Simulation summary

Br9Rb3W2 in R3m; r²SCAN+rVV10; net spin moment 0.00 μB per atom
Cs2Hg3S4 in Ibam; PBE; net spin moment 0.00 μB per atom
BaMgSn in P4/nmm; r2SCAN; net spin moment 0.00 μB per atom
Cd2GaLiS4 in I-4; HSEsol; net spin moment 0.00 μB per atom
LiMnScSe3 in P6322; r²SCAN+rVV10; net spin moment 0.00 μB per atom
perovskite EuH3Pd; r2SCAN; net spin moment 1.39 μB per atom
skippenite (Bi2Se2Te) in R-3m; r²SCAN+rVV10; net spin moment 0.00 μB per atom
F7Fe2K in Immm; PBE; net spin moment 0.00 μB per atom
manganic fluoride (MnF3) in C2/m; HSE06; net spin moment 0.00 μB per atom
Ba3O5Pd2 in Immm; r2SCAN; net spin moment 0.00 μB per atom
Ba2FeMnO6 in C2; r²SCAN+U; net spin moment 0.00 μB per atom
B2O6ScW in R-3; r2SCAN; net spin moment 0.00 μB per atom
HfO3Zn in R3c; r²SCANh; net spin moment 0.00 μB per atom
Cl4GdLi in I41/a; r²SCAN+rVV10; net spin moment 1.17 μB per atom
SiC in Pbam; r2SCAN; net spin moment 0.00 μB per atom
InNi3 in P63/mmc; PBE; net spin moment 0.14 μB per atom